Calculated properties

compound; symmetry; method; bulk-to-shear modulus ratio; longitudinal sound velocity vL [km s⁻¹]; transverse elastic wave velocity vt [km s⁻¹]; average speed of sound [km s⁻¹]; TD [K]; κ_min [W/(m K)]
SnB4S7; Pmn21; r2SCAN meta-GGA; 1.11; 6.30; 4.03; 4.43; 520; 1.2